DFT-r2SCAN predicts that an In atom (neighbours O at 2.03, 2.15, 2.16, 2.31 and 2.36 Å; H at 1.82 Å; nearest metal Zn at 2.98 Å; 1.82 Å from the defect) at interstitial H (charge -1; as H on metal; nearest metals In at 1.8 Å, In at 2.6 Å, In at 2.7 Å, In at 3.0 Å and In at 3.1 Å) in a-InZnO (In:Zn = 5:1) (remark: such values missed their lab check, which had only other elements; a learned potential made the glass; usually not the lowest form at this charge) has a quadrupole coupling C_Q of ¹¹⁵In of 217 MHz and a field-gradient asymmetry η of 0.61. ωB97M-V/SMD//B3LYP-D4 gives the aqueous Si(NH2)2(OH)-OSiH3 + H3PO4 reaction (Si–O cleavage, silicon oxynitride cluster model) (explicit solvation by 3 further H2O, 1 mol dm⁻³ etchant, by an associative mechanism) (remark: this method missed its lab check) an electronic energy of the reactant complex relative to the separated reactants of -82.2 kJ/mol, an electronic energy of the first transition state relative to the separated reactants (Si-O forms and 3 H transfers) of -68.0 kJ/mol, an electronic energy of the first intermediate relative to the separated reactants (adduct) of -116.7 kJ/mol, an electronic energy of the second transition state relative to the separated reactants (2 H transfers) of -84.9 kJ/mol, an electronic energy of the second intermediate relative to the separated reactants (adduct) of -146.9 kJ/mol and an electronic energy of the third transition state relative to the separated reactants (Si-O forms) of -119.8 kJ/mol. DFT-r2SCAN gives ordered C-for-N substitution (1 per 8 N sites) in AlN (P6_3mc) (wurtzite structure, neutral Al8N7C cell of symmetry Cm, in tension along [0001], other stresses relaxed) (remark: the cell distorts with no load, and only one orientation of that was followed; past the peak, where the crystal may have given way) a true tensile stress (at 3.4% tensile strain) of 6.81 GPa. RPBE//r²SCAN+rVV10 gives the etch step *HfF5 + *O + HF(g) + HF(g) → *HfF5-F + *O-H + HF(g) (HF splitting its H-F bond over HfF5 and O, with a second HF as the proton's relay) on F-terminated m-HfO2(-111) (18.3 F nm⁻²) (cell area 1.31 nm²) (remark: not checked against measurements; other bonds change too; the barrier may be largely the molecule's release from another site; the product isn't quite the equation's; the surface is metastable, as it has a lower form) a reverse barrier (from an intermediate) of 0.17 eV. transition-state theory on r²SCAN+rVV10 predicts that the reaction Si-H* + BuSH → Si-SBu* + H2 (BuSH = butanethiol) on (0001)-oriented 4H-SiC whose topmost Si atoms each carry one chemisorbed H (lateral cell area 0.98 nm², under 10 Pa of gas) (remark: this method missed its lab check on sticking probabilities; on the hexagonally stacked one of this polytype's two terraces) has a log10 of the net rate per site in s⁻¹, ignoring competing reactions (150 °C) of -22.2, a log10 of the net rate per site in s⁻¹, ignoring competing reactions (250 °C) of -18.0, a log10 of the net rate per site in s⁻¹, ignoring competing reactions (350 °C) of -15.2 and a log10 of the net rate per site in s⁻¹, ignoring competing reactions (450 °C) of -13.2. transition-state theory on r²SCAN+rVV10 gives a single Mo adatom on a MoSe2 monolayer (remark: this method missed its lab check on barriers; functionals disagree on its spin; only a scale, as the barrier is under 3 kT) a rate per path of hopping in the easiest direction (400 °C) of 2.1e+11 s⁻¹. rev-vdW-DF2 predicts that an antiparallel bilayer of boron phosphide on MoS2 sliding from AbA Ba to AbA Cb stacking (stacking listed bottom to top, anions in uppercase, layers strained to a common in-plane lattice constant) (remark: not checked against measurements; sensitive to the choice of valence shells) has an interlayer binding energy (in AbA Cb stacking) of 22.98 meV/Å², a sliding barrier (out of AbA Cb stacking) of 28.87 meV per unit cell, a sliding barrier per area (out of AbA Cb stacking) of 3.281 meV/Å², a sliding barrier (out of AbA Ba stacking) of 0.32 meV per unit cell and a peak interlayer shear stress (out of AbA Cb stacking) of 607 MPa. DD-RSH-CAM predicts that Ta_i in rutile (TiO2) (remark: a lower state may be missing; an unsure finite-size correction; the guest may have taken a host atom's site; this method missed its lab check on levels) has a zero phonon line (hole capture at charge +4) of 3.41 eV, a relaxation energy (hole capture at charge +4) of 0.94 eV, a mean phonon energy (hole capture at charge +4) of 81 meV, a lower bound on the Huang Rhys factor (hole capture at charge +4) of 11.6, a classical barrier to nonradiative capture (hole capture at charge +4) of 1.62 eV and an emission peak if radiative (hole capture at charge +4) of 2.47 eV. harmonic transition-state theory on r²SCAN+rVV10//rev-vdW-DF2 gives the reaction MoOI3* → MoOI2* + I* on Si-terminated tetragonal MoSi2(112) (remark: the same calculation in rev-vdW-DF2 missed its lab check on barriers; the saddle has no imaginary mode on a rigid slab; the barrier may be too low, as DFT didn't follow the whole path) a log10 of the forward rate constant in s⁻¹ (200 °C) of 7.5, a log10 of the forward rate constant in s⁻¹ (300 °C) of 8.3, a log10 of the forward rate constant in s⁻¹ (400 °C) of 8.9 and a log10 of the backward rate constant in s⁻¹ (300 °C, per site at unit coverages) of 3.7. r²SCAN+rVV10 gives the reaction Ru(EtCp)2 → Ru(EtCp)* + EtCp* (Ru(EtCp)2 = bis(ethylcyclopentadienyl)ruthenium) at a full inhibitor layer of acetic acid (bound by AcOH → C2H3O2* + ½ H2; 6.7 per nm²), less one molecule per cell, on bare copper(111) (supercell area of 1.48 nm²) (remark: an unconfirmed saddle; the inhibitors move aside, over an unknown barrier) a Bader charge of the reacting Cu atom at the transition state of 0.01 e and a Bader charge of the reacting Ru atom at the transition state of 0.65 e. DFT-PBEsol gives wurtzite-structure Al0.67Sc0.33N with 12.5% of its cation sites occupied by B (single-domain, fully relaxed Al26Sc16B6N48 supercell, one special quasi-random structure) (remark: not checked against measurements) an elastic constant C11 of 277 GPa, an elastic constant C12 of 147 GPa, an elastic constant C13 of 122 GPa, an elastic constant C33 of 158 GPa and an elastic constant C44 of 92 GPa. r²SCAN with half a core hole predicts that an O atom (neighbours Zn at 1.97 Å (which has 4 O), Zn at 2.04 Å (3 O), Zn at 2.07 Å (4 O), In at 2.13 Å (5 O); 2.78 Å from the defect) at an O vacancy (charge 0; the missing O was bonded to 1 Ga and 2 Zn; nearest metals Zn at 1.6 Å, Ga at 1.7 Å, Zn at 1.8 Å, Zn at 2.7 Å and Zn at 3.3 Å) in non-crystalline InGaZnO4 (remark: such values missed their lab check; a learned potential made the glass) has a shift of the onset of the O K-edge absorption (relative to the same atom without the defect) of 0.02 eV and a shift of the centroid of the O K-edge absorption (relative to the same atom without the defect) of -0.14 eV. RPBE//rev-vdW-DF2 predicts that the reaction SiN(C(CH3)(NCH3))(CH3)* → Me-amd* + Si* on Si-terminated IrSi(011) (axes b < a < c) (Me-amd: N,N'-dimethylacetamidinate) (remark: not checked against measurements) has a reaction energy (each species adsorbed separately) of 0.39 eV. transition-state theory on ωB97M(2)//PBE0-D3(BJ) predicts that the gas-phase reaction SiH3(NMe2) + HF → SiH2F(NMe2) + H2 (remark: not checked against measurements; the barrier from the reactants' complex may be much higher) has a log10 of the rate per molecule in s⁻¹ under 100 Pa of the co-reactant (200 °C) of -9.3, a log10 of the rate per molecule in s⁻¹ under 100 Pa of the co-reactant (300 °C) of -7.3 and a log10 of the rate per molecule in s⁻¹ under 100 Pa of the co-reactant (400 °C) of -5.8. optB88-vdW//rev-vdW-DF2 gives CCHCCHC* → CHCCHC* + C* on Rh(111) (remark: the same calculation in rev-vdW-DF2 missed its lab check) an activation barrier from the adsorbed reactant of 1.19 eV. DFT-r2SCAN gives a Ga atom (bonded to 4 O; 2.67 Å from the defect) at an O vacancy (charge +2; the missing O was bonded to 1 In, 1 Ga and 1 Zn; nearest metals Zn at 2.4 Å, Ga at 2.7 Å, In at 2.8 Å, Zn at 3.2 Å and Zn at 3.3 Å) in a-InGaZnO (In:Ga:Zn = 5:1:6) (remark: such values missed their lab check; a learned potential made the glass) a quadrupole coupling C_Q of ⁷¹Ga of 32.2 MHz and a field-gradient asymmetry η of 0.41.